Task: estimate the r2SCAN result for Ti5Si [P-62m].
Answer: mean imaginary dielectric constant ε₂ due to interband transitions at wavelengths of 800 to 2500 nm 44

Task: estimate the r2SCAN result for the 119Sn Mössbauer resonance in orthorhombic Ca7Sn6 [Pnma].
Answer: site-averaged isomer shift δ_IS (CaSnO3 or SnO2 reference) 1.98 mm/s